DFT results

| formula | system | method | remark | P_min (q = -4, E_F at VBM), lowest principal value of the elastic dipole tensor P_ij (P > 0 for expansion) [eV] | median eigenvalue of P_ij for q = -4 and E_F = E_v (positive = lattice expansion) [eV] | largest eigenvalue of the defect force-dipole tensor at charge -4, with the Fermi level at the valence band edge (positive when the defect expands the lattice) [eV] |
|---|---|---|---|---|---|---|
| argutite (GeO2) | vacancy-Si pair (Va(Ge)–Si(Ge)), in the lowest form on its migration path | DFT-r2SCAN | a rival form or path lies close; not checked against measurements | 3.1 | 7.9 | 12.5 |